Computed values

Formula	Symmetry	System	Theory	Remark	Result
Hg3Zn2Te5	C2	(100) surface, 15.0 Å film	optB88-vdW	-	specific surface energy 0.46 J/m2
Li<sub>2</sub>BiSbTe<sub>4</sub>	No. 10	neutral antimony-on-tellurium antisite defect (Sb<sub>Te</sub>) (next to 2 Bi, 3 Li and 1 Sb), 32-atom cell, from the pure elements	PET-MAD-S 1.6 (machine-learned potential)	-	defect formation enthalpy ΔH<sub>f</sub> 0.97 eV
Pd<sub>5</sub>Au (100) surface	No. 12	9.0 Å film	hybrid DFT (HSE06)	-	mean density of states in a window of roughly ±0.2 eV centred on E<sub>F</sub> 1.135 states/eV per atom
Pb3O4	P42/mbc	Au substituting for Pb (3-fold site), 1 in 12	vdW-DF-cx	doubtful: it includes the strain energy of another functional's geometry	substitution energy E<sub>sub</sub> 3.09 eV
Sc<sub>2</sub>HfB<sub>6</sub> (10-10) surface	No. 191	14.1 Å film	DFT (PBEsol)	-	specific surface energy 3.35 J/m2
Ga<sub>8</sub>As<sub>3</sub>Sb<sub>5</sub>	No. 6	neutral antimony monovacancy (V<sub>Sb</sub>) (site 1 of 5), 32-atom cell	DFT (r2SCAN)	-	average outward displacement of the defect's nearest neighbors -0.792 Å; greatest distance moved by any host atom 2.995 Å
BaZnGa	Pnma	(010) surface, 9.7 Å film	DFT (PBEsol)	-	mean density of states in a window of roughly ±0.2 eV centred on E<sub>F</sub> 0.597 states/eV per atom
NaBi<sub>2</sub>TaO<sub>6</sub>	No. 146	molybdenum-on-tantalum substitution (Mo<sub>Ta</sub>), 1 in 4	r2SCAN+D3(BJ)	doubtful: it includes the strain energy of another functional's geometry	substitution energy E<sub>sub</sub> 3.91 eV
YbCu4Cd	F-43m	neutral Yb-on-Cd antisite, 24-atom cell	HSE12	doubtful	mean density of states in a window of roughly ±0.4 eV centred on E<sub>F</sub> 0.316 states/eV per atom
A15 V3Pt	Pm-3n	-	HSE03	-	Hill-averaged Poisson ratio 0.289; polycrystalline longitudinal sound velocity 6.181 km s⁻¹; transverse sound velocity v<sub>t</sub> of the polycrystalline aggregate 3.366 km s⁻¹; θ<sub>D</sub> from elastic constants 469.0 K
Cd<sub>5</sub>Zn<sub>5</sub>S<sub>8</sub>Se<sub>2</sub>	No. 8	neutral zinc monovacancy (V<sub>Zn</sub>) (site 4 of 5), 40-atom cell	DFT (r2SCAN)	doubtful: the moment doesn't fit the electron count, so bands are partly filled on this k-mesh	net spin magnetic moment per cell 1.218 μ_B; largest local magnetic moment (spin contribution) 0.226 μ_B
Hf2NbGa	P4/mmm	-	DFT (PBEsol)	-	cell volume per atom 18.6 Å3/atom